Computed values

At the transition-state theory on ωB97M-V//r²SCAN+rVV10 level, (1-ethyl-1,4-cyclohexadiene)(ethylbenzene)ruthenium adsorbed on a full inhibitor layer of bis(dimethylamino)dimethylsilane (bound by SiMe2(NMe2)2 + H* → SiC4H12N* + C2H7N; 0.7 per nm²) on methylated a-SiO₂ slab modeling SiOCH, bearing 2.8 Si-CH₃ groups and 1.4 OH groups per nm² (A = 1.45 nm² per cell) (remark: not checked against measurements; one patch of a glass that a learned potential made; the slab may have a lower form; with estimated vibrations) shows a base-10 logarithm of the rate constant for desorption of the intact molecule in s⁻¹ at 150 °C of 10.5 and a base-10 logarithm of the rate constant for desorption of the intact molecule in s⁻¹ at 250 °C of 12.2.